First-principles data

r²SCAN+D3(BJ)-ATM run on YInGa2N4 in I-4 finished: lowest optical phonon at the zone centre (negative if imaginary) = 154.5 cm⁻¹, mean electronic relative permittivity = 6.335, long-wavelength refractive index (mean over directions) = 2.517
MACE-MPA-0 (machine-learned potential) run on Y2RuNiZn in Imm2, (001) biaxial strain, ε = +2% finished: lowest optical phonon at the zone centre (negative if imaginary) = 88.51 cm⁻¹
DFT (PBEsol) run on Ta2CrFe in Fm-3m finished: lowest optical phonon at the zone centre (negative if imaginary) = 171.9 cm⁻¹
r²SCAN+D3(BJ) run on silver aluminum diselenide (AgAlSe2) in P3m1, cell parameters taken from AgAlS2 finished: lowest optical phonon at the zone centre (negative if imaginary) = 62.27 cm⁻¹, mean electronic relative permittivity = 8.408, long-wavelength refractive index (mean over directions) = 2.900, birefringence (extraordinary less ordinary index) = 0.137; vs experimental value: unstrained AgAlSe2 (chalcopyrite, I-42d): refractive index = 2.47
DFT (PBEsol) run on RbNaLi2S2 in P4mm finished: lowest optical phonon at the zone centre (negative if imaginary) = 88.04 cm⁻¹, mean lattice thermal conductivity at 300 K = 1.913 W/(m K), lattice thermal conductivity across the c axis at 300 K = 2.371 W/(m K), mean lattice thermal conductivity at 300 K with a single isotope of each element = 1.927 W/(m K), mean electronic relative permittivity = 3.853, long-wavelength refractive index (mean over directions) = 1.963
hybrid DFT (HSE06) run on Ba3Au2Hg2As4 in P-3m1 finished: lowest optical phonon at the zone centre (negative if imaginary) = 23.48 cm⁻¹
DFT (r2SCAN) run on LuCuO2 in R-3m, (10-10) biaxial strain, ε = -1% finished: lowest optical phonon at the zone centre (negative if imaginary) = 111.9 cm⁻¹
hybrid DFT (HSE06) run on HfCoNiSi3 in R3m finished: lowest optical phonon at the zone centre (negative if imaginary) = 117.2 cm⁻¹